| Compound | Space group | Case | Theory | Remark | Result |
|---|---|---|---|---|---|
| a regular Si-Si bond with added N near the interface of SiO2 on Si(001) (model 3) | - | 1.6 Å into the Si from interface 1 | HISS | one site in one model; the defect moves or rebonds away from this site; not checked against measurements | passivation energy E_pass vs. molecular N₂ (EF = Ev + Eg/2 of Si, exothermic if negative) -1.77 eV; energy change on passivation by NH₃, giving off 3/2 H₂, with the Fermi level at the centre of the silicon band gap (negative if energy is released) -0.54 eV |
| MgSe₄Zn₃ | P-43m | Mo incorporated on the Zn sublattice, ordered alloy, at the chemical-potential limit that minimizes the defect formation energy, μ_Mo = 0 eV and μ_Zn = -0.58 eV referenced to the elements | r²SCAN with HSE06 band edges | an unsure finite-size correction; not checked against measurements | ΔEf(q = +3) with the Fermi energy at the VBM 0.46 eV |
| B₂Zr | P6/mmm | Cd incorporated on the Zr sublattice | optB86b-vdW on r²SCAN geometries | not checked against measurements; may not be converged with the cell's size | dissolution energy of Cd with elemental bulk Cd and Zr as reference states 5.58 eV |
| Si solute atom at a CSL interface of Cu(111) and Ti(0001) | - | areal solute density 1/0.66 nm⁻², commensurate 4:3 surface cells, θ = 30°, ε(Ti) = -0.6%, -0.6% | DFT (PBEsol) | the same calculation in r2SCAN missed its lab check; an idealized interface, with no sites tried inside the Ti; the conductor would break within itself first | Δ(2γ_int) per solute atom in the Rice-Wang model, solute on the Ti fracture surface (negative = embrittling) 0.44 eV |
| thermal ALD of TiSi₂ on Si/Ti-terminated C54-structured TiSi₂(131) (a < b < c) with the dosing sequence Ti(CH₃CH(CH₃)O)4 → SiH₃CH₃ | - | doses: 10 Pa for 2 s then 100 Pa for 10 s, with 5 s purges | a mean-field microkinetic model on r²SCAN+rVV10//rev-vdW-DF2 (worse than guessing on published processes) | this model missed its lab check; growth from the precursor alone may be false; the model has no sink for the precursor's carbon, so any that stays limits growth; saturation is unsure, as dense layers rebuild the surface; no growth of TiSi2, with solid SiC favoured; that may be false, as this functional puts deposition too far uphill | net growth per cycle (GPC) of Si at 100 °C 0.00 atoms/nm²; net growth per cycle (GPC) of Ti at 100 °C 0.00 atoms/nm²; net growth per cycle (GPC) of Si at 200 °C 0.00 atoms/nm²; net growth per cycle (GPC) of Ti at 200 °C 0.00 atoms/nm²; net growth per cycle (GPC) of Si at 400 °C 0.00 atoms/nm²; net growth per cycle (GPC) of Ti at 400 °C 0.00 atoms/nm² |
| gas-phase protolysis of SiF(CH₃)₂(N(CH₃)₂) with HF to SiF₂(CH₃)(N(CH₃)₂) + CH₄ | - | - | CCSD(T)//ωB97X-D3(BJ) | - | enthalpy change from reactants to products at 298 K -157.0 kJ/mol |
| amorphous In-Ga-Zn oxide (In:Ga:Zn = 4:2:3) | - | O atom (bonded to 3 In and 1 Zn; 2.86 Å from the defect) at an O vacancy (charge 0; the missing O was bonded to 1 In, 1 Ga and 1 Zn; nearest metals Ga at 1.7 Å, Zn at 1.9 Å, In at 2.4 Å, Zn at 3.0 Å and Zn at 3.5 Å) | HSE06 on r²SCAN geometries | such values missed their lab check; a learned potential made the glass | ¹⁷O quadrupole coupling C_Q (eQV_zz/h) -2.22 MHz |
| OZn | - | vanadium incorporated on the Zn sublattice, charge +1, spin 1, about C3v symmetry, nucleus: O with 1 V at 1.91 Å and 3 Zn at 2.02 to 2.04 Å, 1.91 Å from the atom with the most spin, mean of 3 alike | HSE06 hybrid DFT | - | principal component of A(¹⁷O) with the smallest absolute value 0.29 MHz; intermediate-magnitude principal value of the ¹⁷O hyperfine tensor 1.63 MHz; oxygen-17 hyperfine interaction tensor eigenvalue farthest from zero 6.78 MHz; core spin-polarisation contribution to A_iso(¹⁷O) 0.56 MHz |